Computed values

When NdCe3Na4S8 (space group No. 166) is calculated with r²SCAN shifted to the HSE06 gap (remark: 4f levels left out), the photon energy at which the direct absorption coefficient reaches 1 μm⁻¹ is 2.98 eV, the theoretical absorption edge offset above Eg is 0.09 eV, the photon energy at which the direct absorption coefficient reaches 10 μm⁻¹ is 5.35 eV, the direct absorption coefficient at 589 nm is 0.00 per μm and the η_max of an ideal 0.5 μm thick solar cell (direct transitions only) is 4.4 %.